Calculated properties

When orthorhombic CrO₂ [Pnma] is calculated with r2SCAN, the D_calc is 4.50 g/cm3, the energy above the lowest-energy combination of other phases is 71 meV per atom and the cohesive energy is 5.16 eV per atom. In experiments on CrO2 (P42/mnm), the cohesive energy is 5.16 eV per atom. In experiments on CrO2 (rutile, P42/mnm), the density is 4.89 g/cm³ (X-ray density).